crystal  symmetry  method  remark  hole conductivity effective mass (directional harmonic mean) [m_0]
Mg₂SnTiO₆  #25  r²SCAN  doubtful  1.903